## Ca₈BiSb₅ in I4̄, neutral Bi on the Ca site (Bi(Ca)) (site 2 of 2), 28-atom cell, μ_i = μ_i(pure element)
PET-MAD-S 1.6 (machine-learned potential) results
E_form: 1.95 eV

## ordered In₀.₂Ga₀.₈P₀.₆As₀.₄ in I4̄m2, neutral P vacancy (V(P)) (site 2 of 2), 30-atom cell, μ_i = μ_i(pure element)
r2SCAN results
E_form: 3.97 eV

## WTiC₂ in Pmm2, neutral W vacancy (V(W)), 32-atom cell, μ_i = μ_i(pure element)
r2SCAN+D3(BJ)-ATM+SOC results
remark: doubtful: it includes the strain energy of another functional's geometry
E_form: 4.39 eV

## Zr₃GeO₈ in I4̄2m, neutral Ge on the Zr site (Ge(Zr)) (4-fold site), 24-atom cell, μ_i = μ_i(pure element)
AM05 results
remark: doubtful: it includes the strain energy of another functional's geometry
E_form: 5.72 eV